Calculations on polar o-Hf0.5Zr0.5O2 with 6.25% of the cations replaced by Sn (film orientation (111), biaxial strain -2%, alloy model: one Hf15Zr15Sn2O64 SQS, domain state: single, tensor axes: 1 = long axis, 3 = P direction from the fluorite reference) with LDA (remark: not checked against measurements) yield a piezoelectric tensor component e33 of -2.17 C m⁻², a piezoelectric tensor component e31 of -1.14 C m⁻², a piezoelectric tensor component e32 of -1.66 C m⁻², a piezoelectric tensor component e15 of -0.12 C m⁻² and a piezoelectric tensor component e24 of 0.71 C m⁻².

With r2SCAN, we obtain for Ca-substituted polar orthorhombic Hf0.25Zr0.75O2 with Ca on 6.25% of cation sites and 3.12% of the O sites vacant to compensate it (zero external stress, one Zr23Hf7Ca2O62 SQS supercell, one domain, index 1 for the long axis and 3 for the polar axis, pointing along P relative to fluorite) (remark: not checked against measurements) a piezoelectric tensor component e33 of -1.06 C m⁻², a piezoelectric tensor component e31 of -1.19 C m⁻², a piezoelectric tensor component e32 of -1.65 C m⁻², a piezoelectric tensor component e15 of -0.21 C m⁻² and a piezoelectric tensor component e24 of 0.60 C m⁻².

Calculations on HfO2 in the polar orthorhombic Pca2_1 structure with S substituted on 3.12% of the anion sites (stress-free Hf32O62S2 cell, monodomain, 1 = long axis, 3 = polarization direction with fluorite as the nonpolar reference) with LDA (remark: not checked against measurements) yield a piezoelectric tensor component e33 of -1.59 C m⁻², a piezoelectric tensor component e31 of -1.10 C m⁻², a piezoelectric tensor component e32 of -1.35 C m⁻², a piezoelectric tensor component e15 of -0.14 C m⁻² and a piezoelectric tensor component e24 of 0.70 C m⁻².

With PBEsol, we obtain for Hf0.5Zr0.5O2:(Ba,W) in the polar Pca2₁ phase, on 6.25% and 6.25% of cation sites respectively (zero external stress, one Hf14Zr14Ba2W2O64 SQS supercell, one domain, index 1 for the long axis and 3 for the polar axis, pointing along P relative to fluorite) (remark: not checked against measurements) a piezoelectric tensor component e33 of -1.87 C m⁻², a piezoelectric tensor component e31 of -2.56 C m⁻², a piezoelectric tensor component e32 of -1.68 C m⁻², a piezoelectric tensor component e15 of -0.31 C m⁻² and a piezoelectric tensor component e24 of 0.72 C m⁻².

Calculations on polar o-Hf0.75Zr0.25O2 with 3.12% of the cations replaced by Ti (zero external stress, one Hf23Zr8TiO64 SQS supercell, one domain, index 1 for the long axis and 3 for the polar axis, pointing along P relative to fluorite) with r²SCAN+rVV10 (remark: not checked against measurements) yield a piezoelectric tensor component e33 of -1.56 C m⁻², a piezoelectric tensor component e31 of -1.91 C m⁻², a piezoelectric tensor component e32 of -1.71 C m⁻², a piezoelectric tensor component e15 of -0.32 C m⁻² and a piezoelectric tensor component e24 of 0.68 C m⁻².

With r2SCAN, we obtain for polar orthorhombic (Pca21) ZrO2 with La on 12.5% of the cation sites and W on 6.25% of the cation sites (stress-free, one quasi-random Zr26La4W2O64 cell, single domain, axis 1 the long one and 3 along the polarization as counted from fluorite) (remark: not checked against measurements) a piezoelectric tensor component e33 of -2.01 C m⁻², a piezoelectric tensor component e31 of -2.73 C m⁻², a piezoelectric tensor component e32 of -1.54 C m⁻², a piezoelectric tensor component e15 of -0.32 C m⁻² and a piezoelectric tensor component e24 of 0.49 C m⁻².

Calculations on polar orthorhombic (Pca21) Hf0.5Zr0.5O2 with Gd on 12.5% of the cation sites, Si on 6.25% of the cation sites and compensating vacancies on 3.12% of the O sites (stress-free, one quasi-random Hf13Zr13Gd4Si2O62 cell, single domain, axis 1 the long one and 3 along the polarization as counted from fluorite) with HSE06 (remark: not checked against measurements; the polar phase is strongly distorted; a more distorted form of the stress-free polar phase is lower) yield a piezoelectric tensor component e33 of -1.56 C m⁻², a piezoelectric tensor component e31 of -2.04 C m⁻², a piezoelectric tensor component e32 of -1.29 C m⁻², a piezoelectric tensor component e15 of -0.05 C m⁻² and a piezoelectric tensor component e24 of 0.43 C m⁻².

Calculations on polar o-Hf0.75Zr0.25O2 with 3.12% of the cations replaced by Si (zero external stress, one Hf23Zr8SiO64 SQS supercell, one domain, index 1 for the long axis and 3 for the polar axis, pointing along P relative to fluorite) with LDA (remark: not checked against measurements) yield a piezoelectric tensor component e33 of -1.65 C m⁻², a piezoelectric tensor component e31 of -1.67 C m⁻², a piezoelectric tensor component e32 of -1.55 C m⁻², a piezoelectric tensor component e15 of -0.31 C m⁻² and a piezoelectric tensor component e24 of 0.79 C m⁻².

Calculations on Na-substituted polar orthorhombic HfO2 with Na on 6.25% of cation sites and 4.69% of the O sites vacant to compensate it (zero external stress, one Hf30Na2O61 SQS supercell, one domain, index 1 for the long axis and 3 for the polar axis, pointing along P relative to fluorite) with r2SCAN (remark: not checked against measurements; functionals disagree widely) yield a piezoelectric tensor component e33 of -0.07 C m⁻².